crystal, symmetry, case, method, remark, result
tetragonal Cs₂BaCl₄, I4/mmm, -, hybrid DFT (HSE06), doubtful, direction-averaged hole mass mh (harmonic mean) 3.931 m_0
CaAuH3, R3m, -, r2SCAN+rVV10, -, direction-averaged hole mass mh (harmonic mean) 0.668 m_0
RbK2Cu3AsP, R3m, -, DFT (PBEsol), -, direction-averaged hole mass mh (harmonic mean) 0.768 m_0; VRH shear modulus G 14.78 GPa; Hill-averaged Young's modulus 37.81 GPa; highest zone-center phonon frequency of the computed cell 362.6 cm^-1; mixing enthalpy with respect to R3̄m RbK₂Cu₃As₂ and R3̄m RbK₂Cu₃P₂ 0.376 meV/atom; ν (Hill average) 0.279
cubic perovskite CsHgF₃, -, ε_biax = -2.4% in the (111) plane, GLLB-SC, doubtful, direction-averaged hole mass mh (harmonic mean) 0.893 m_0
trigonal SrCdO₂, P3₁21, -, vdW-DF3-opt2, doubtful, direction-averaged hole mass mh (harmonic mean) 3.584 m_0
In5Ga2N7, I-4m2, -, DFT (r2SCAN), doubtful: the gap is so narrow that the bands may be inverted, direction-averaged hole mass mh (harmonic mean) 0.087 m_0
triclinic CaInGaTe₂S₂, P1, -, DFT (PBEsol), doubtful, direction-averaged hole mass mh (harmonic mean) 1.026 m_0
KNaLi2Be4Sb4, C2/m, -, DFT (r2SCAN), -, direction-averaged hole mass mh (harmonic mean) 0.296 m_0; VRH shear modulus G 26.96 GPa; Hill-averaged Young's modulus 64.89 GPa; highest zone-center phonon frequency of the computed cell 536.3 cm^-1; ν (Hill average) 0.203; vL (polycrystal) 4.322 km s⁻¹
orthorhombic NaIn₂Br₃, Immm, -, r2SCAN+rVV10, -, direction-averaged hole mass mh (harmonic mean) 0.568 m_0
triclinic In₂GaAuO₆, P1̄, -, hybrid DFT (HSE06), doubtful, direction-averaged hole mass mh (harmonic mean) 2.059 m_0
orthorhombic ordered BaSe₀.₂₅Te₀.₇₅, Pmmm, -, mTASK, -, direction-averaged hole mass mh (harmonic mean) 0.574 m_0
trigonal LiTlS, P3m1, -, DFT (PBEsol), -, direction-averaged hole mass mh (harmonic mean) 0.385 m_0; VRH shear modulus G 7.52 GPa; Hill-averaged Young's modulus 19.72 GPa; elastic stiffness c11 42.66 GPa; elastic stiffness c12 17.28 GPa
rhombohedral ordered In₀.₂Ga₀.₂Al₀.₆P, R3m, -, DFT (LDA), -, direction-averaged hole mass mh (harmonic mean) 0.318 m_0
trigonal PSeCl, P3m1, -, rVV10, -, direction-averaged hole mass mh (harmonic mean) 0.650 m_0; VRH shear modulus G 20.08 GPa; Hill-averaged Young's modulus 50.87 GPa; elastic stiffness c11 93.78 GPa; elastic stiffness c12 28.90 GPa
trigonal RbSnInBr₆, P312, -, hybrid DFT (HSE06), doubtful, direction-averaged hole mass mh (harmonic mean) 6.254 m_0
orthorhombic ordered CsLaZn₀.₅Cd₀.₅Te₃, Amm2, -, r2SCAN+SOC, -, direction-averaged hole mass mh (harmonic mean) 0.495 m_0
triclinic Ba₄BiAs₃O₁₀, P1, -, DFT (PBEsol), -, direction-averaged hole mass mh (harmonic mean) 2.556 m_0; VRH shear modulus G 20.41 GPa; Hill-averaged Young's modulus 53.55 GPa; ν (Hill average) 0.312; vL (polycrystal) 3.489 km s⁻¹; polycrystalline transverse sound velocity 1.825 km s⁻¹
orthorhombic TiMnSn₂O₈, Immm, -, DFT (PBEsol), -, direction-averaged hole mass mh (harmonic mean) 2.147 m_0; VRH shear modulus G 97.08 GPa; Hill-averaged Young's modulus 252.6 GPa; maximum spin magnetic moment on a single atom 2.536 μ_B; ν (Hill average) 0.301; vL (polycrystal) 7.596 km s⁻¹
monoclinic CaNb₂O₆, C2/m, -, DFT (PBEsol), doubtful, direction-averaged hole mass mh (harmonic mean) 1.392 m_0
tetragonal FrCsAt₂, P4/mmm, -, r2SCAN+rVV10+SOC, -, direction-averaged hole mass mh (harmonic mean) 0.493 m_0
tetragonal ordered In₀.₄Ga₀.₂Al₀.₄Sb, I4̄m2, -, DFT (LDA), -, direction-averaged hole mass mh (harmonic mean) 0.073 m_0
tetragonal SrSnN₂, I4̄2d, -, rSCAN, -, direction-averaged hole mass mh (harmonic mean) 0.746 m_0
Ca2TiSnO6, Fm-3m, -, DFT (PBEsol), doubtful, direction-averaged hole mass mh (harmonic mean) 1.088 m_0
triclinic ordered KSeTe₀.₅S₀.₅P, P1, -, TASK, -, direction-averaged hole mass mh (harmonic mean) 1.303 m_0